DFT results

Calculations on rock-salt ZrN (Fm-3m) with DFT-r2SCAN yield a νH of 0.249, a polycrystalline longitudinal sound velocity of 8.120 km/s, a S-wave velocity of the polycrystalline material of 4.695 km/s and an elastic Debye temperature θD of 676.5 K. Experiment gives it a Poisson's ratio of 0.25 and a Debye temperature of 515 K (B1, calorimetric, computed per mole of metal atoms only, low-temperature specific heat).
Calculations on Al with DFT (LDA) yield a νH of 0.342, a polycrystalline longitudinal sound velocity of 6.589 km/s, a S-wave velocity of the polycrystalline material of 3.232 km/s and an elastic Debye temperature θD of 429.4 K. Measurements on it find a Poisson's ratio of 0.345 (isotropic), a longitudinal speed of sound of 6.35 km/s (commercial purity 1100-O), a transverse speed of sound of 3.04 km/s (approximate) and a Debye temperature of 428 K (fcc).
Calculations on CoAg3 (Pm-3m) with DFT-PBE (remark: not the ground state) yield a νH of 0.353, a polycrystalline longitudinal sound velocity of 3.808 km/s, a S-wave velocity of the polycrystalline material of 1.815 km/s and an elastic Debye temperature θD of 238.9 K.
Calculations on Cu with DFT-PBEsol yield a νH of 0.341, a polycrystalline longitudinal sound velocity of 5.128 km/s, a S-wave velocity of the polycrystalline material of 2.522 km/s and an elastic Debye temperature θD of 375.1 K. Measurements on it find a Poisson's ratio of 0.35 (annealed), a longitudinal speed of sound of 4760 m/s, or 4.76 km/s (fcc), a transverse speed of sound of 2260 m/s (mean value) and a Debye temperature of 343 K (low-temperature value).
Calculations on cubic lithium cadmium chloride Li6CdCl8 (Fm-3m) with DFT-PBE yield a νH of 0.263, a polycrystalline longitudinal sound velocity of 4.389 km/s, a S-wave velocity of the polycrystalline material of 2.489 km/s and an elastic Debye temperature θD of 308.6 K.
With DFT-PBE, we obtain for orthorhombic Fe-Co-Ni compound FeCoNi2 (Pmm2) a νH of 0.317, a polycrystalline longitudinal sound velocity of 5.874 km/s, a S-wave velocity of the polycrystalline material of 3.039 km/s and an elastic Debye temperature θD of 454.0 K.
Calculations on cubic tin fluoride SnF2 (Fm-3m) with DFT-PBEsol yield a νH of 0.372, a polycrystalline longitudinal sound velocity of 4.525 km/s, a S-wave velocity of the polycrystalline material of 2.043 km/s and an elastic Debye temperature θD of 270.9 K. When SnF2 (monoclinic, C2/c) is measured, the Poisson's ratio is 0.216 (single crystal, 293 K, Hill average of single-crystal constants, ultrasonic pulse) and the Debye temperature is 198.4 K (single crystal, 293 K, from elastic constants, from Hill average velocities).
Calculations on cubic silver niobium sulfide Ag3NbS4 (P-43m) with PET-MAD-S 1.6+D3(BJ) (machine-learned potential) yield a νH of 0.259, a polycrystalline longitudinal sound velocity of 3.156 km/s, a S-wave velocity of the polycrystalline material of 1.801 km/s and an elastic Debye temperature θD of 198.2 K.